Computed values

DFT (r2SCAN) gives delta′-SrSiO₃ a depth of the self-trapped hole's level of 2.68 eV and a hole self-trapping energy of 1.01 eV.

DFT (r2SCAN) gives ordered Hf₀.₅Ti₀.₅O₂ [P2/c] (treated as non-magnetic) a density of 7.26 g/cm³ and a cohesive energy of 7.28 eV/atom. As measured, Hf0.5Ti0.5O2 (Pbcn) has a density of 7.21 g/cm³.

DFT (r2SCAN) gives Th₂Ir₆B(110) surface [Fm3̄m] a surface energy of 2.14 J/m2.

DFT (r2SCAN) gives Sr₄SnO₆(112̄0) surface [R3̄c] an ionization potential of 4.15 eV.